First-principles data

At the PET-MAD-S 1.6 (machine-learned potential) level, ordered GeS1.75Te0.25 (R3m) shows a bulk modulus of 55 GPa.